Computed values

Pt2Co2V (space group R-3m, rhombohedral); DFT-r2SCAN (remark: the magnetic order is undecided); net magnetic moment μ 0.7 Bohr magnetons per atom